Compound & System & Functional & Remark & Zero-point shift in the energy of the molecular precursor state at the bond (free gas and empty glass as reference) [eV] \\
\hline
La$_2$O$_3$ (amorphous) & reaction La-O + NH3 → La-NH2 + H-O of one molecule with one La-O bond, one site picked for a low TS, d(La–O) = 2.55 Å, CN(attacked La) = 6 O, CN(leaving O) = 4 La, ∠La–O–La = 89°, 94°, 122° to the bond & r²SCAN+rVV10 & a learned potential made the glass; other bonds change too & 0.10 \\